Simulation summary

rhombohedral GaAlSc<sub>2</sub>N<sub>4</sub> (space group No. 160) | DFT-r2SCAN | electron effective mass 0.42 electron masses
orthorhombic ZnCaBa<sub>2</sub>O<sub>4</sub> (space group No. 65) | DFT-r2SCAN | electron effective mass 0.36 electron masses
orthorhombic Ga<sub>2</sub>Al<sub>2</sub>As<sub>3</sub>Sb (space group No. 38) | OFR2 | electron effective mass 0.10 electron masses
tetragonal Cd<sub>4</sub>S<sub>2</sub>SeTe (space group No. 82) | optB88-vdW | electron effective mass 0.06 electron masses
Cd4SSeTe2 (space group P3m1) | r2SCAN+D3(BJ) | electron effective mass 0.10 electron masses
rhombohedral SnPt<sub>2</sub>Zr<sub>2</sub>Si (space group No. 160) | DFT-r2SCAN | electron effective mass 0.97 electron masses
LiICl2 (space group P63/mmc) | r2SCAN+D4 | electron effective mass 0.55 electron masses
Ca2SiGe3O10 (space group P-1) | DFT-r2SCAN | electron effective mass 0.37 electron masses
tetragonal Ga<sub>4</sub>SiGeSe<sub>2</sub> (space group No. 82) | DFT-HSE06 | electron effective mass 0.08 electron masses
Mg2VN3 (space group C2/c) | optB86b-vdW | electron effective mass 1.03 electron masses
Cs3AgMoWO8 (space group P3m1) | mTASK (remark: doubtful) | electron effective mass 5.74 electron masses
AgInSiSe4 (space group I-4) | WC | electron effective mass 0.13 electron masses
orthorhombic NaSnBr3 (space group Cmc21, no. 36) | rVV10 | electron effective mass 0.57 electron masses
monoclinic ScClI<sub>2</sub> (space group No. 12) | rVV10 (remark: doubtful) | electron effective mass 1.39 electron masses
rhombohedral Al<sub>4</sub>InP<sub>3</sub>Sb<sub>2</sub> (space group No. 160) | DFT-HSE06 (remark: doubtful) | electron effective mass 0.36 electron masses
monoclinic VNbHfSrO<sub>8</sub> (space group No. 8) | DFT-PBEsol | electron effective mass 1.37 electron masses